Computed values

Calculations on β-tritin tetranitride [P6_3/m] (-1.5% uniaxial strain along [0001]) with DFT-PBEsol yield a strain energy per atom of 2.687 meV atom⁻¹ and a uniaxial stress σ (positive in tension) of -3.378 GPa.

With DFT (LDA), we obtain for TiSi7C8 [P3m1] (-4.5% biaxial strain in the (0001) plane) a strain energy per atom of 83.77 meV atom⁻¹ and a mean in-plane stress σ∥ (positive = tensile) of -30.51 GPa.